## CrHfF6 (chromium hafnium fluoride) [Fm-3m]
DFT-PBE results
density of states within about 0.2 eV of the Fermi energy: 0.550 states/eV per atom
spin polarisation near the Fermi level: 100 %
largest atomic spin magnetic moment: 3.235 Bohr magnetons

## copper [Fd-3m]
DFT-PBE results
density of states within about 0.2 eV of the Fermi energy: 0.327 states/eV per atom